Calculated properties

Q: What does harmonic transition-state theory on rev-vdW-DF2 give for CCHCHCHCHC* → CCHCHCCHC* + H* on Al/Ru-terminated RuAl(110) (remark: this method missed its lab check on barriers)?
A: The 200 °C forward rate constant, log10(k/s⁻¹) is 6.7, the 300 °C forward rate constant, log10(k/s⁻¹) is 7.9, the 400 °C forward rate constant, log10(k/s⁻¹) is 8.7 and the log10(k_rev/s⁻¹) at 300 °C, per site at unit coverages is 7.5.

Task: estimate the r2SCAN result for a Zn atom (with a share of the trapped electrons; neighbours O at 1.98, 2.02 and 2.11 Å; nearest metal In at 2.62 Å; 1.27 Å from the defect) at an O vacancy (charge 0; the missing O was bonded to 2 In and 1 Zn; nearest metals Zn at 1.3 Å, In at 2.1 Å, In at 2.2 Å, Ga at 2.9 Å and Ga at 3.0 Å) in a-In–Ga–Zn–O with cation ratio In:Ga:Zn = 2:1:3 (remark: a learned potential made the glass).
Answer: increase in s-electron count within the atomic sphere relative to the same atom without the defect 0.08

Task: estimate the r2SCAN+rVV10 result for an antiparallel bilayer of H-WTe2 on SnS2 with its upper layer shifted 5/6 of the cell's long diagonal from AbC CbC stacking (sites lettered from the bottom, anions in capitals, strained to a common lattice, AbC AcA is at 1/3) (remark: not checked against measurements; rough, as the gap is nearly or fully closed).
Answer: energy relative to AbC AcA stacking 60.74 meV per unit cell, d_int (distance between the layers' facing atomic planes) 3.720 Å and out-of-plane potential difference (top minus bottom, in vacuum) 186.5 mV

Task: estimate the r2SCAN result for a Zn atom (bonded to 4 O; 3.91 Å from the defect) at interstitial H (charge -1; as H on metal; nearest metals In at 1.8 Å, In at 2.3 Å, Ga at 2.4 Å, Ga at 2.7 Å and Ga at 3.1 Å) in a-In–Ga–Zn–O with cation ratio In:Ga:Zn = 1:3:2 (remark: such values missed their lab check; a learned potential made the glass; usually not the lowest form at this charge; includes a lasting rearrangement of the glass; the sign means little, as η is near 1).
Answer: C_Q (e²qQ/h) of ⁶⁷Zn -23.8 MHz and EFG tensor asymmetry 0.93

Task: estimate the LDA on r2SCAN+rVV10 geometries result for a shorted capacitor of wurtzite Al0.67Sc0.33N (0001) between Mo(110) electrodes (8 cation planes thick, ordered alloy with zigzag chains of the rarer cation, bcc Mo strained to fit the film, abrupt single-domain model, with 1 N removed and 1 O added for each outermost cation at its top interface, polarized toward the top interface) (remark: not checked against measurements; includes any change in the interface's reconstruction).
Answer: ΔE relative to the stoichiometric interface, N2 and O2 references at 0 K, uncorrected -2.77 eV per N replaced

Q: What does harmonic transition-state theory on RPBE//rev-vdW-DF2 give for the WF6 + Al → WF5 + AlF reaction with all species adsorbed on W(110) (remark: the saddle is only one stage's, and another may be higher; DFT didn't follow the whole path)?
A: The log10(k_rev/s⁻¹) at 300 °C, per site at unit coverages is -10.3.

Q: What does HSE06 on r2SCAN geometries give for In substituting for B at the As core of a 90° Shockley partial in boron arsenide (No. 216) (Burgers vector 1/6⟨112⟩, line along ⟨110⟩, glide plane (111), core structure: glide set, with the double-period reconstruction, one defect per 13.5 Å of line) (remark: the same calculation in r2SCAN missed its lab check in Si; the core shifts or is rebuilt, so it depends on the defects' spacing; includes the potential of a charged line, which depends on the cell)?
A: The E_bind to the dislocation, positive when bound, E_F at 46% of E_g from the valence band maximum, q_core = -2 and q_bulk = 0 is 2.00 eV.

Task: estimate the r2SCAN result for an O atom (bonded to 2 In and 2 Zn; 2.62 Å from the defect) at an O vacancy holding one H (charge -1; as H on metal; the missing O was bonded to 1 In and 2 Zn; nearest metals Zn at 1.6 Å, Zn at 1.8 Å, In at 1.8 Å, In at 2.8 Å and Zn at 2.8 Å) in a-In–Ga–Zn–O with cation ratio In:Ga:Zn = 1:1:4 (remark: such values missed their lab check; a learned potential made the glass; metals trap two of the electrons, and in HSE06 such forms are almost never as stable as charge +1).
Answer: ¹⁷O quadrupolar coupling constant C_Q -2.21 MHz and EFG tensor asymmetry 0.82

Q: What does HSE06 on r2SCAN geometries give for an O atom (bonded to 2 In and 1 Ga; 3.32 Å from the defect) at an O vacancy (charge +2; the missing O was bonded to 2 In and 1 Ga; nearest metals In at 1.7 Å, Ga at 2.1 Å, In at 2.5 Å, Ga at 2.8 Å and Zn at 3.0 Å) in a-In–Ga–Zn–O with cation ratio In:Ga:Zn = 2:3:1 (remark: such values missed their lab check; a learned potential made the glass; includes a lasting rearrangement of the glass)?
A: The ¹⁷O quadrupolar coupling constant C_Q is 5.26 MHz.

Task: estimate the r2SCAN on r2SCAN+rVV10 geometries result for the adsorbed product of the step O-H* + TaCl5 → O-TaCl4* + HCl on hydroxylated hexagonal La2O3(0001) (10.0 OH/nm²) (adsorbed at a surface density of 0.83 × 10¹⁴ per cm²) (remark: one of several forms of this termination; the surface is metastable, as it has a lower form; the product may have lower forms).
Answer: change in vacuum level on adsorption (after minus before) 0.86 eV

Task: estimate the HSE06-D3(BJ)//r2SCAN+rVV10 result for the etch step (*Si)2(*SiI)SiI + HF(g) → (*Si)2SiIF + *SiHI (HF breaking the Si-Si dimer bond) on (100) silicon with a 2×1 dimer reconstruction and every dimer atom singly I-terminated (supercell cross-section 1.18 nm²) (remark: not checked against measurements; includes the strain of a crowded layer).
Answer: pre-reaction adsorption energy (negative = favorable) -0.21 eV and product energy minus the sum of the isolated reactant energies 0.33 eV

Task: estimate the HSE06 on r2SCAN geometries result for a Ga atom (bonded to 5 O; 2.84 Å from the defect) at interstitial H (charge -1; as a hydroxyl; nearest metals Ga at 2.5 Å, Ga at 2.5 Å, Ga at 2.8 Å, Ga at 2.9 Å and Ga at 3.1 Å) in amorphous Ga2O3 (remark: such values missed their lab check; a learned potential made the glass; metals trap two of the electrons).
Answer: ⁷¹Ga quadrupolar coupling constant C_Q -18.5 MHz

Task: estimate the DD-r2SCAN result for Fe on Ge's site in rutile GeO2 (P42/mnm) (net spin 2 μB at charge 0 and 3 μB at charge -1, in a metastable form at charge -1) (remark: a lower electronic state was found; such values missed their lab check).
Answer: emission FWHM at 0 K for electron capture in charge state 0 0.72 eV and photoluminescence linewidth at 0 K for recombination of a valence-band hole with the defect in charge state -1 0.64 eV

Q: What does a mean-field microkinetic model on RPBE//rev-vdW-DF2 (worse than guessing on published processes) give for thermal ALD of CuAl on Al/Cu-terminated η2-CuAl(001) (axes b < c < a) from Cu(hfac)2, then Al(CH3)3, then H2 (doses: 10 Pa for 2 s then 100 Pa for 10 s then 100 Pa for 10 s, with 5 s purges, hfac: hexafluoroacetylacetonate) (remark: this model missed its lab check; the precursor already loosens a ligand as it lands; the model has no sink for the precursor's carbon, so any that stays limits growth; saturation is unsure, as dense layers rebuild the surface; no growth of CuAl, with solid Al2O3 favoured; that may be false, as this functional puts deposition too far uphill; the co-reactant alone keeps depositing its own metal; not yet steady)?
A: The net number of Al atoms deposited per unit area per cycle at 300 °C is 0.030 atoms/nm² and the net number of Cu atoms deposited per unit area per cycle at 300 °C is 0.00 atoms/nm².

Task: estimate the r2SCAN result for an O atom (bonded to 1 In, 1 Ga and 2 Zn; 3.70 Å from the defect) at an O vacancy (charge 0; the missing O was bonded to 1 Ga and 3 Zn; nearest metals Zn at 1.7 Å, Zn at 1.7 Å, Zn at 1.9 Å, Ga at 2.1 Å and Ga at 3.3 Å) in amorphous In-Ga-Zn oxide (In:Ga:Zn = 1:3:6) (remark: such values missed their lab check; a learned potential made the glass).
Answer: ¹⁷O quadrupolar coupling constant C_Q 3.07 MHz and EFG tensor asymmetry 0.57

Task: estimate the ωB97X-D3(BJ) result for the gas-phase ligand exchange IrH2F4 + SiH4 → IrH3F3 + SiH3F (remark: a species has a lower, rearranged form).
Answer: bond length r(Ir–F) (reactant 1, reacting bond) 1.89 Å, first-reactant Mayer bond order for the Ir–F bond that undergoes reaction 0.82 and q(Ir) (Hirshfeld, reactant 1) 0.66 e